First-principles data

Crystal, Symmetry, Case, Theory, Cutoff frequency for 50% of the phonon heat transport [1/cm], Cutoff frequency for 90% of the phonon heat transport [1/cm]
langasite-type Sr₃Ga₃TaSi₂O₁₄, -, calculated at 600 K, r2SCAN, 53, 294
HfTi₂Ni₄Sb₄, No. 121, calculated at 600 K, r2SCAN, 53, 122
BaIn₂Si₃O₁₀, No. 11, calculated at 300 K, r2SCAN, 53, 165
Nd3BeCrS7, P63, at 300 K, r2SCAN, 39, 153
hexagonal HgO, -, calculated at 300 K, r²SCAN+rVV10, 47, 205
FeSeS, No. 14, calculated at 600 K, r2SCAN, 110, 217
Mg₃Mn₂O₈, No. 64, calculated at 600 K, r²SCAN+U, 84, 213
Mg₂Sn₃O₈, No. 12, calculated at 600 K, r2SCAN, 65, 179
CaPtIrO₆, No. 163, calculated at 300 K, r2SCAN, 88, 150
TlSmW₂O₈, No. 15, calculated at 300 K, r2SCAN, 62, 338
MoI3, P63/mcm, at 300 K, r²SCAN+U+rVV10, 27, 110
Ba₂MgIrO₆, No. 225, calculated at 300 K, r2SCAN, 71, 163